DFT results

Within r2SCAN+rVV10, S2Sc2Se (space group Fdd2) (spin polarisation off) is found to have a heat of formation of -2.13 eV/atom.